formula & space group & system & functional & remark & result \\
\hline
ordered Ga0.2Al0.8Sb & R3m, #160 & carriers: electrons, level: amset-hse06, length: 16, thickness: 5, oxide: 1, gates: 2, supply: 0.7, off: -8 & hybrid DFT (HSE06) & - & SS (nFET) 67 mV per decade; NMOS DIBL 45 mV/V; electron drift mobility along the source–drain axis 3930 cm²/(V s); polar optical phonon scattering rate of channel electrons 3.4 per ps \\
PbSn2O6 & P4_2/mnm, #136 & carriers: electrons, level: amset-hse06, length: 40, thickness: 5, oxide: 1.5, gates: 1, supply: 1, off: -10 & hybrid DFT (HSE06) & - & SS (nFET) 63 mV per decade; NMOS DIBL 19 mV/V; electron drift mobility along the source–drain axis 388 cm²/(V s); polar optical phonon scattering rate of channel electrons 25.9 per ps \\
Ga2AsTe & P-3m1, #164 & carriers: electrons, level: amset-hse06, length: 16, thickness: 5, oxide: 1, gates: 2, supply: 0.7, off: -8 & hybrid DFT (HSE06) & with a gap too narrow to bar tunnelling & SS (nFET) 70 mV per decade; NMOS DIBL 57 mV/V \\
WZ GaAs & - & carriers: electrons, level: amset-hse06, length: 16, thickness: 5, oxide: 1, gates: 2, supply: 0.7, off: -8 & hybrid DFT (HSE06) & - & SS (nFET) 67 mV per decade; NMOS DIBL 44 mV/V; electron drift mobility along the source–drain axis 2920 cm²/(V s); polar optical phonon scattering rate of channel electrons 5.5 per ps \\